K₃TeF [Pm3̄m, no. 221] | DFT (PBEsol) | maximum phonon frequency at Γ (simulation cell): 216.6 1/cm
MnTe [Cmc21] | DFT (PBEsol) | maximum phonon frequency at Γ (simulation cell): 201.8 1/cm | largest local magnetic moment (spin contribution): 4.125 Bohr magnetons; vs experiment: MnTe (NiAs type, P63/mmc): ordered moment 5 μB (for Mn)
Zn₂Si [Fm3̄m, no. 225] | DFT-LDA | maximum phonon frequency at Γ (simulation cell): 330.6 1/cm
ZnCdSb₄ [Pc, no. 7] | DFT (PBEsol) | maximum phonon frequency at Γ (simulation cell): 201.7 1/cm | energy of mixing ΔE_mix (reference states: ZnSb₂ and CdSb₂, both in space group Pna21): 5.837 meV per atom | hole effective mass (harmonic mean over directions): 0.307 m_0
CoCu₃ [C2/m, no. 12] | EAM (force field) | maximum phonon frequency at Γ (simulation cell): 290.6 1/cm
CoMn [Pm3̄m, no. 221] | MEAM (force field) | maximum phonon frequency at Γ (simulation cell): 249.9 1/cm
NaZn₂GaO₄ [I4̄2m, no. 121] | HSE06 hybrid DFT | maximum phonon frequency at Γ (simulation cell): 660.5 1/cm
Sc4Si3 [I-43d] | DFT (PBEsol) | maximum phonon frequency at Γ (simulation cell): 339.6 1/cm | Poisson's ratio (Hill): 0.244 | polycrystalline longitudinal sound velocity: 7.107 km/s | polycrystalline transverse sound velocity: 4.135 km/s | Debye characteristic temperature from elastic data: 512.2 K
yellow-phase RbPbI₃ | DFT (PBEsol) | maximum phonon frequency at Γ (simulation cell): 118.8 1/cm
Cd₂Rh₂Ge [C2/m, no. 12] | PET-OMat-S (machine-learned potential) | maximum phonon frequency at Γ (simulation cell): 310.3 1/cm
CdZn₃Se₂STe [Cm, no. 8] | HSE06 hybrid DFT | maximum phonon frequency at Γ (simulation cell): 276.8 1/cm | energy of mixing ΔE_mix (reference states: CdZn₃S₃Te and CdZn₃Se₃Te, both in space group Cm): 2.429 meV per atom
pirquitasite (Ag₂ZnSnS₄) [I4̄, no. 82] | SevenNet-l3i5 (machine-learned potential) | maximum phonon frequency at Γ (simulation cell): 314.3 1/cm
SrO [P6₃/mmc, no. 194] | r2SCAN meta-GGA | maximum phonon frequency at Γ (simulation cell): 479.9 1/cm
SnGe₂Si [Pmm2, no. 25] | HSE06 hybrid DFT | maximum phonon frequency at Γ (simulation cell): 375.3 1/cm
CsRbSrCaAs₂ [Pmm2, no. 25] | DFT (PBEsol) | maximum phonon frequency at Γ (simulation cell): 202.3 1/cm | energy of mixing ΔE_mix (reference states: Rb₂SrCaAs₂ and Cs₂SrCaAs₂, both in space group P4̄m2): 2.373 meV per atom
Y2GaCu3O6 [C2/m] | DFT (PBEsol) (remark: doubtful: it relaxed to a cell whose proportions differ from the given one's by over 8%) | maximum phonon frequency at Γ (simulation cell): 679.5 1/cm | energy of mixing ΔE_mix (reference states: YCuO₂ and GaCuO₂, both in space group R3̄m): 55.12 meV per atom
TiSn₃O₈ [Immm, no. 71] | r2SCAN meta-GGA | maximum phonon frequency at Γ (simulation cell): 772.4 1/cm | energy of mixing ΔE_mix (reference states: SnO₂ and TiO₂, both in space group P42/mnm): 24.08 meV per atom
Ag₄Zn₂SnGeS₈ [P1, no. 1] | DFT (PBEsol) | maximum phonon frequency at Γ (simulation cell): 367.7 1/cm | energy of mixing ΔE_mix (reference states: Ag₂ZnSnS₄ and Ag₂ZnGeS₄, both in space group Pc): 2.250 meV per atom | hole effective mass (harmonic mean over directions): 0.321 m_0
Ba₃TaNbO₈ [R3m, no. 160] | MACE-MPA-0 (machine-learned potential) | maximum phonon frequency at Γ (simulation cell): 822.6 1/cm
LaPtInGa₂ [F222, no. 22] | MACE-MPA-0 (machine-learned potential) | maximum phonon frequency at Γ (simulation cell): 227.3 1/cm
Cd₂STe [I4₁/amd, no. 141] | MACE-MPA-0 (machine-learned potential) | maximum phonon frequency at Γ (simulation cell): 227.2 1/cm
SiC [C2/m] | PET-MAD-S 1.6 (machine-learned potential) | maximum phonon frequency at Γ (simulation cell): 924.3 1/cm
chalcopyrite CuInS2 [I-42d] | DFT (PBEsol) | maximum phonon frequency at Γ (simulation cell): 319.2 1/cm
Nb₂Rh₂In [I4/mmm, no. 139] | PET-OMat-S (machine-learned potential) | maximum phonon frequency at Γ (simulation cell): 232.5 1/cm